DFT results

1. kesterite Cu2ZnSnSe4 (I-4), neutral Zn vacancy: r2SCAN change in total cell magnetization due to one vacancy 0.00 Bohr magnetons